InPd4Y5 (space group P4/mmm), (101) surface plane, t_film = 10.3 Å by HSE (remark: doubtful: the cells may differ in a second way, such as a distortion that only some of them made, so their differences needn't come from the stated change) -> E_vac − EF 3.59 eV
WRu3Si2 (space group P4/mmm), (110) surface, 8.1 Å film by rev-vdW-DF2 -> E_vac − EF 5.08 eV
Mo8NbW3 (space group Cmmm), (010) surface plane, t_film = 14.1 Å by GGA-PBEsol -> E_vac − EF 4.14 eV
Ca2Mg4Zn, (0001)-oriented film, ca. 15 Å thick, in the ordered crystal's own setting, outermost Mg sites occupied by Li by MS0 -> E_vac − EF 3.37 eV
NNb3Si (space group Cmcm), (110) surface plane, t_film = 12.5 Å by r²SCAN -> E_vac − EF 3.76 eV
Au5Cu4, (001)-oriented film, around 7 angstroms thick, outermost gold swapped out for zinc by GGA-PBEsol -> E_vac − EF 4.22 eV
AlAs3In5Sb3 (space group Amm2), (010) surface plane, t_film = 8.6 Å by r²SCAN -> E_vac − EF 4.38 eV
In2Mg3Ni2 (space group R-3m), (11-20) surface plane, t_film = 11.2 Å by GGA-PBEsol -> E_vac − EF 4.19 eV